DFT results

DFT-r2SCAN gives CuAl2 (I4/mcm) (C16 structure, in shear on (110) along [1-11], other stresses relaxed) a lowest phonon frequency at 17.5% shear strain (small-supercell wavevectors, translational modes excluded, negative if imaginary) of 2.59 THz.

DFT-PBEsol gives Co (P63/mmc) (in uniaxial strain normal to (0001), lateral lattice held) (remark: past the first instability in PBEsol) a lowest normal-mode frequency of a small supercell at tensile strain ε = 12% (centre-of-mass translations omitted, negative for an unstable mode) of -1.53 THz and a lowest normal-mode frequency of a small supercell at tensile strain ε = 18% (centre-of-mass translations omitted, negative for an unstable mode) of -3.19 THz.

DFT-r2SCAN gives PtAl2 (Fm-3m) (fluorite-type structure, in tension along [210], other stresses relaxed) (remark: past the first instability in r2SCAN) a lowest normal-mode frequency of a small supercell at tensile strain ε = 10% (centre-of-mass translations omitted, negative for an unstable mode) of 0.56 THz, a lowest normal-mode frequency of a small supercell at tensile strain ε = 12.5% (centre-of-mass translations omitted, negative for an unstable mode) of -1.09 THz, a lowest normal-mode frequency of a small supercell at tensile strain ε = 20% (centre-of-mass translations omitted, negative for an unstable mode) of -1.94 THz and a lowest normal-mode frequency of a small supercell at tensile strain ε = 30% (centre-of-mass translations omitted, negative for an unstable mode) of -3.61 THz.

DFT-r2SCAN gives titanium diboride (P6/mmm, #191) (structure type AlB2, tensile axis ∥ [2-1-10], other σij = 0) (remark: past the first instability in r2SCAN) a lowest normal-mode frequency of a small supercell at tensile strain ε = 20% (centre-of-mass translations omitted, negative for an unstable mode) of 1.49 THz and a lowest normal-mode frequency of a small supercell at tensile strain ε = 22.5% (centre-of-mass translations omitted, negative for an unstable mode) of -6.10 THz.

DFT-r2SCAN gives CoAl (Pm-3m) (in uniaxial strain normal to (110), lateral lattice held) (remark: run without spin, though a magnetic state lies lower at the highest stress; past the first instability in r2SCAN) a lowest normal-mode frequency of a small supercell at tensile strain ε = 15% (centre-of-mass translations omitted, negative for an unstable mode) of 3.10 THz, a lowest normal-mode frequency of a small supercell at tensile strain ε = 18% (centre-of-mass translations omitted, negative for an unstable mode) of 2.44 THz and a lowest normal-mode frequency of a small supercell at tensile strain ε = 21% (centre-of-mass translations omitted, negative for an unstable mode) of 0.97 THz.

DFT-r2SCAN gives table salt (Fm-3m, #225) (pure shear stress on the (111) plane in the [11-2] direction) (remark: past the first instability in r2SCAN) a lowest phonon frequency at 28% shear strain (small-supercell wavevectors, translational modes excluded, negative if imaginary) of -1.61 THz, a lowest phonon frequency at 31.5% shear strain (small-supercell wavevectors, translational modes excluded, negative if imaginary) of -2.50 THz and a lowest phonon frequency at 35% shear strain (small-supercell wavevectors, translational modes excluded, negative if imaginary) of -3.06 THz.